At the HSE06-D3(BJ)//r²SCAN+rVV10 level, the reaction O-H* + MoCl5 → O-MoCl4* + HCl at a full inhibitor layer of (dimethylamino)dimethyl(octyl)silane (bound by SiMe2(nOct)(NMe2) + H* → SiC10H23* + C2H7N; 2.8 per nm²), less one molecule per cell, on amorphous SiO$_{2}$ surface with an OH density of 4.1 nm⁻² (1.45 nm² surface unit cell) (remark: not checked against measurements; one patch of a glass that a learned potential made; the reference layer relaxed to a lower form; the slab has a lower form) shows a transition-state energy (relative to the separated reactants) of -0.11 eV, an activation barrier (from the adsorbed state) of 0.65 eV, a shift of the transition-state energy by the inhibitor (inhibited less uninhibited surface, each at its best site) of 0.40 eV, a reaction energy (from the separated reactants to the adsorbed products) of -0.14 eV and a reaction energy (from the separated reactants to the separated products) of -0.30 eV.
According to rev-vdW-DF2//r²SCAN+rVV10, Mo(CO)6 adsorbed on a full inhibitor layer of octylphosphonic acid (bound by OctPO3H2 → OctPO3H2*; 4.5 per nm²) on amorphous Al$_{2}$O$_{3}$ surface with an OH density of 7.2 nm⁻² (1.11 nm² surface unit cell) (remark: not checked against measurements; one patch of a glass that a learned potential made; the reference layer relaxed to a lower form; the slab has a lower form) has a molecular adsorption energy (negative if bound) of -0.43 eV.
At the r²SCAN+rVV10 level, the reaction C7H5O2* → C7H5O* + O* at a full inhibitor layer of benzoic acid (bound by PhCOOH → C7H5O2* + ½ H2; 5.4 per nm²) on clean copper (111) surface (1.48 nm² surface unit cell) (remark: this method missed its lab check on layers' densities and losses; other bonds change too) shows an activation barrier of 2.35 eV.
At the transition-state theory on optB88-vdW//r²SCAN+rVV10 level, the reaction O-H* + MoO2Cl2 → O-MoO2Cl* + HCl at a full inhibitor layer of butanethiol (bound by BuSH + OH* → C4H9S* + H2O; 3.8 per nm²), less one molecule per cell, on OH-covered m-HfO$_{2}$($\bar{1}$11) (terminal hydroxyls: 2.3 nm⁻², bridging hydroxyls: 2.3 nm⁻²) (1.31 nm² surface unit cell, gas-phase pressure of 10 Pa) (remark: not checked against measurements; from a constrained structure, not a true saddle; with estimated vibrations) shows a Arrhenius activation energy of the reaction from the adsorbed state (400 °C) of 1.02 eV, a log10 of the rate constant of the reaction from the adsorbed state in s⁻¹ (400 °C) of 5.3 and a log10 of the reaction probability per collision (400 °C) of -1.9.
At the transition-state theory on r²SCAN+rVV10 level, the reaction Ru(dmbd)(CO)3 → RuC9H10O3* (in which its C bonds to the surface's O; Ru(dmbd)(CO)3 = tricarbonyl(2,3-dimethylbutadiene)ruthenium) on amorphous InGaZnO$_{4}$ surface with an OH density of 6.9 nm⁻² (1.16 nm² surface unit cell, gas-phase pressure of 10 Pa) (remark: this method missed its lab check on sticking probabilities; one patch of a glass that a learned potential made; the product can fall back, so it assumes a further step that takes 1 s; the slab has a lower form; with estimated vibrations) shows a log10 of the net rate per site in s⁻¹, ignoring competing reactions (150 °C) of -8.2, a log10 of the net rate per site in s⁻¹, ignoring competing reactions (250 °C) of -9.6, a log10 of the net rate per site in s⁻¹, ignoring competing reactions (350 °C) of -10.5 and a log10 of the net rate per site in s⁻¹, ignoring competing reactions (450 °C) of -11.2.
At the transition-state theory on r²SCAN+rVV10 level, the reaction BuSH → SBu* + H* (by S-H scission; BuSH = butanethiol) on NiAl(110) (clean surface) (0.92 nm² surface unit cell, gas-phase pressure of 10 Pa) (remark: this method missed its lab check on sticking probabilities; an unconfirmed saddle; with estimated vibrations) shows a Arrhenius activation energy of the reaction from the adsorbed state (250 °C) of 0.23 eV, a log10 of the prefactor of the reaction from the adsorbed state in s⁻¹ (250 °C) of 12.9, a log10 of the rate constant of the reaction from the adsorbed state in s⁻¹ (250 °C) of 10.7, a log10 of the reverse rate constant in s⁻¹ (250 °C) of 0.3 and a log10 of the reaction probability per collision (250 °C) of 0.0.
According to rev-vdW-DF2//r²SCAN+rVV10, MoCl5 adsorbed on a full inhibitor layer of butanethiol (bound by BuSH → C4H9S* + ½ H2; 6.1 per nm²) on clean cobalt (0001) surface (1.47 nm² surface unit cell) (remark: not checked against measurements; the adsorbed precursor is ionized, so this holds only at about one per cell) has a molecular adsorption energy (negative if bound) of -1.01 eV.
According to transition-state theory on rev-vdW-DF2//r²SCAN+rVV10, the reaction [C6H6N]* + Ru(tmm)(CO)3 → [C6H6N]Ru(tmm)(CO)2* + CO (Ru(tmm)(CO)3 = tricarbonyl(trimethylenemethane)ruthenium) at a full inhibitor layer of aniline (bound by aniline → C6H6N* + H*; 3.6 per nm²), less one molecule per cell, on adsorbate-free (111) surface of CoSi$_{2}$ whose outermost trilayer is Si-Co-Si (1.10 nm² surface unit cell, gas-phase pressure of 10 Pa) (remark: not checked against measurements; a lower path may exist; from a constrained structure, not a true saddle; with estimated vibrations) has a log10 of the net rate per site in s⁻¹, ignoring competing reactions (150 °C) of -24.4, a log10 of the net rate per site in s⁻¹, ignoring competing reactions (250 °C) of -20.3 and a log10 of the net rate per site in s⁻¹, ignoring competing reactions (350 °C) of -17.5.
According to HSE06-D3(BJ)//r²SCAN+rVV10, the reaction Ge-H* + MoCl5 → Ge-MoCl4* + HCl on Si$_{0.5}$Ge$_{0.5}$(100) terminated with OH on the Si atom and H on the Ge atom of every dimer, on alternate sides of the row (1.22 nm² surface unit cell) (remark: r2SCAN+rVV10 missed its lab check on barriers; a higher saddle may lie on the way; an unconfirmed saddle; one random arrangement of the alloy) has a transition-state energy (relative to the separated reactants) of -1.00 eV.
At the transition-state theory on optB88-vdW//r²SCAN+rVV10 level, the reaction HfCp(NMe2)3 → Hf(NMe2)3* + C5H5* (HfCp(NMe2)3 = (cyclopentadienyl)tris(dimethylamido)hafnium) on clean platinum (111) surface (1.07 nm² surface unit cell, gas-phase pressure of 10 Pa) (remark: r2SCAN+rVV10 missed its lab check on sticking probabilities; a lower path may exist; crowded by its periodic images; its electronic state is in doubt; with estimated vibrations) shows a log10 of the rate constant of the reaction from the adsorbed state in s⁻¹ (250 °C) of 3.4.
According to optB88-vdW//r²SCAN+rVV10, the reaction Ru(tmm)(CO)3 → Ru(tmm)(CO)2* + CO (Ru(tmm)(CO)3 = tricarbonyl(trimethylenemethane)ruthenium) on hydroxylated (0001) face of hexagonal La$_{2}$O$_{3}$ at an areal OH density of 10.0 nm⁻² (1.20 nm² surface unit cell) (remark: r2SCAN+rVV10 missed its lab check on barriers; a lower path may exist; includes a rearrangement of the surface; other bonds change too; the slab has a lower form; the surface has many forms, and lower ones may exist) has an activation barrier (from the adsorbed state) of 1.45 eV.
At the transition-state theory on rev-vdW-DF2//r²SCAN+rVV10 level, H2 adsorbed on AlN(0001), with NH2 on three in four of the top Al atoms and NH3 on the rest, carrying the product of Mo(MeCp)(CO)2(NO) → Mo(MeCp)(CO)(NO)* + CO (1.00 nm² surface unit cell) (remark: not checked against measurements; the polar slab has an unscreened field) shows a Arrhenius activation energy of molecular desorption (250 °C) of 0.01 eV, a log10 of the rate constant of molecular desorption in s⁻¹ (150 °C) of 12.3, a log10 of the rate constant of molecular desorption in s⁻¹ (250 °C) of 12.4, a log10 of the rate constant of molecular desorption in s⁻¹ (350 °C) of 12.4 and a log10 of the rate constant of molecular desorption in s⁻¹ (450 °C) of 12.3.
According to rev-vdW-DF2//r²SCAN+rVV10, the reaction BuSH → SH* + C4H9* (BuSH = butanethiol) on bare TaN(100), cubic phase, distorted (1.54 nm² surface unit cell) (remark: r2SCAN+rVV10 missed its lab check on barriers; a structure isn't fully relaxed; its electronic state is in doubt; the ideal slab's distortion is peculiar to this cell) has an activation barrier (from the adsorbed state) of 0.83 eV and a transition-state energy (relative to the separated reactants) of -0.39 eV.
At the rev-vdW-DF2//r²SCAN+rVV10 level, the reaction [C8H17S]* + Mo(CO)6 → [C8H17S]Mo(CO)5* + CO at a full inhibitor layer of 1-octanethiol (bound by OctSH → C8H17S* + ½ H2; 6.1 per nm²) on clean tungsten (110) surface (1.48 nm² surface unit cell) (remark: not checked against measurements; from a constrained structure, not a true saddle) shows a transition-state energy (relative to the separated reactants) of 4.62 eV and an activation barrier (from the adsorbed state) of 4.87 eV.
According to transition-state theory on optB88-vdW//r²SCAN+rVV10, the reaction HfCp2Me2 → HfC6H8* + C5H5* + CH3* (in which further bonds part too; HfCp2Me2 = bis(cyclopentadienyl)dimethylhafnium) on clean molybdenum (110) surface (1.12 nm² surface unit cell, gas-phase pressure of 10 Pa) (remark: r2SCAN+rVV10 missed its lab check on sticking probabilities; a higher saddle may lie on the way; other bonds change too; the saddle covers only part of the step; with estimated vibrations) has a log10 of the reverse rate constant in s⁻¹ (250 °C) of -1.4 and a log10 of the reaction probability per collision (250 °C) of 0.0.
At the transition-state theory on optB88-vdW//r²SCAN+rVV10 level, the reaction RuO4 → RuO3* + O* on TiC(100) (clean surface) (1.21 nm² surface unit cell, gas-phase pressure of 10 Pa) (remark: r2SCAN+rVV10 missed its lab check on sticking probabilities; a structure isn't fully relaxed; its electronic state is in doubt; with estimated vibrations) shows a log10 of the net rate per site in s⁻¹, ignoring competing reactions (150 °C) of 0.5, a log10 of the net rate per site in s⁻¹, ignoring competing reactions (250 °C) of 2.9, a log10 of the net rate per site in s⁻¹, ignoring competing reactions (350 °C) of 4.1 and a log10 of the net rate per site in s⁻¹, ignoring competing reactions (450 °C) of 4.1.
At the optB88-vdW//r²SCAN+rVV10 level, the reaction O-[C6H11]* + MoO2Cl2 → O-MoOCl2(O[C6H11])* at a full inhibitor layer of 3-hexyne (bound by hexyne + H* → C6H11*; 2.7 per nm²) on amorphous WO$_{3}$ surface bearing 4.1 OH groups per square nanometer, a model of the native oxide on W metal (1.46 nm² surface unit cell) (remark: not checked against measurements; a surface atom is drawn up, over an unknown barrier; one patch of a glass that a learned potential made) shows a reaction energy (from the separated reactants to the adsorbed products) of 0.58 eV.
According to transition-state theory on optB88-vdW//r²SCAN+rVV10, the reaction Hf(NMe2)4 → C8H23HfN4* + H* (by C-H scission; Hf(NMe2)4 = tetrakis(dimethylamido)hafnium) on RuO$_{2}$(110) (clean surface) (1.18 nm² surface unit cell, gas-phase pressure of 10 Pa) (remark: r2SCAN+rVV10 missed its lab check on sticking probabilities; its electronic state is in doubt; r2SCAN+rVV10's magnetism here may be an artefact; with estimated vibrations) has a log10 of the rate constant of the reaction from the adsorbed state in s⁻¹ (250 °C) of 12.3.
At the rev-vdW-DF2//r²SCAN+rVV10 level, the reaction Ru(tmm)(CO)3 → Ru(tmm)(CO)2* + CO (Ru(tmm)(CO)3 = tricarbonyl(trimethylenemethane)ruthenium) at a full inhibitor layer of acetic acid (bound by AcOH + OH* → C2H3O2* + H2O; 4.1 per nm²) on native oxide of molybdenum, modeled as amorphous MoO$_{3}$ with 4.1 OH per nm² (1.46 nm² surface unit cell) (remark: not checked against measurements; from a constrained structure, not a true saddle; one patch of a glass that a learned potential made; the reference layer relaxed to a lower form) shows a shift of the transition-state energy by the inhibitor (inhibited less uninhibited surface, each at its best site) of 0.38 eV.
At the rev-vdW-DF2//r²SCAN+rVV10 level, bis(hexafluoroacetylacetonato)copper adsorbed on a full inhibitor layer of (dimethylamino)trimethylsilane (bound by SiMe3(NMe2) → SiC5H14N* + ½ H2; 1.9 per nm²) on clean ruthenium (0001) surface (1.57 nm² surface unit cell) (remark: not checked against measurements; the adsorbed precursor is ionized, so this holds only at about one per cell) shows a molecular adsorption energy (negative if bound) of -1.21 eV.
According to transition-state theory on optB88-vdW//r²SCAN+rVV10, the reaction [C4H10O3P]H* + Hf(NMe2)4 → [C4H10O3P]Hf(NMe2)3* + HNMe2 (Hf(NMe2)4 = tetrakis(dimethylamido)hafnium) at a full inhibitor layer of butylphosphonic acid (bound by BuPO3H2 + OH* → PC4H10O3* + H2O; 4.5 per nm²), less one molecule per cell, on hydroxylated monoclinic ZrO$_{2}$($\bar{1}$11) with 4.5 bridging OH nm⁻² (1.33 nm² surface unit cell, gas-phase pressure of 10 Pa) (remark: not checked against measurements; a chelated product may be lower; the reference layer relaxed to a lower form; the top may be a constrained point on the way into the layer; with estimated vibrations) has a log10 of the reverse rate constant in s⁻¹ (250 °C) of 1.8.
At the r²SCAN+rVV10 level, the reaction Mo(PhEt)(PhEt·H)* + H2 → MoH(PhEt)* + PhEt·H2 on amorphous TiO2 with 4.1 OH per nm², carrying the product of O-H* + Mo(PhEt)2 → O-Mo(PhEt)(PhEt·H)* (1.46 nm² cell) (remark: one patch of a glass that a learned potential made; other bonds change too; the precursor's own reaction is doubtful) shows a length of the new Mo-H bond in the product of 1.69 Å.
According to r²SCAN+rVV10, HfCl4 adsorbed on a full inhibitor layer of aniline (bound by aniline + OH* → C6H6N* + H2O; 4.9 per nm²), less one molecule per cell, on hydroxylated wurtzite ZnO(0001), with 5.6 bridging OH per nm² (1.44 nm² cell) (remark: the polar slab has an unscreened field) has a shortest distance from the molecule's Cl to an inhibitor's H of 2.86 Å, a height of the precursor's Hf above the undisturbed layer's top heavy atom of 1.3 Å and a net Bader charge of the adsorbed molecule of 0.00 e.
At the transition-state theory on ωB97M-V//r²SCAN+rVV10 level, the reaction F* + Hf(OtBu)4 → OtBu* + HfF(OtBu)3 (Hf(OtBu)4 = tetrakis(tert-butoxo)hafnium) on amorphous Si$_{3}$N$_{4}$ surface with 4.3 F atoms and 4.3 NH groups per nm² (1.16 nm² surface unit cell, gas-phase pressure of 10 Pa) (remark: r2SCAN+rVV10 missed its lab check on sticking probabilities; crowded by its periodic images; its edge-sharing tetrahedra may be unusually reactive; one patch of a glass that a learned potential made; the slab has a lower form; with estimated vibrations) shows a log10 of the rate constant of the reaction from the adsorbed state in s⁻¹ (250 °C) of 0.4.